DFT results

HSE06 gives the Co–B complex (Coᵢ–B_{Si}) in diamond cubic silicon (charge 0, spin 1, about C3v symmetry, nucleus: Si with 4 Si at 2.36 to 2.41 Å and 1 Co at 2.44 Å, 2.44 Å from the atom with the most spin, mean of 3 alike) a net unpaired spin inside the atomic Voronoi polyhedron of 0.032 electrons, a s contribution to the site's PAW-sphere spin magnetisation of 0.002 electrons, a p-projected spin magnetization within the atom's PAW sphere of 0.019 electrons and a d-projected spin magnetization within the atom's PAW sphere of -0.003 electrons.